First-principles data

a-InGaZnO4, O atom (bonded to 1 In and 3 Zn; 2.61 Å from the defect) at an O vacancy holding one H (charge -1; as H on metal; the missing O was bonded to 3 In; nearest metals In at 1.9 Å, In at 2.0 Å, In at 2.2 Å, Zn at 3.0 Å and In at 3.1 Å)
functional: LAK on r2SCAN geometries
remark: such values missed their lab check; a learned potential made the glass; it may ionize in a larger cell; metals trap two of the electrons, and in HSE06 such forms are almost never as stable as charge +1
C_Q(¹⁷O): -1.71 MHz

low quartz (silica), C substituting for O neighboring Mg substituting for Si, charge -1, spin 1/2, about C1 symmetry, nucleus: O with 2 Si at 1.60 to 1.65 Å, 2.83 Å from the atom with the most spin
functional: DFT-HSE06
Np↑ − Np↓ in the atom's PAW sphere: 0.004 electrons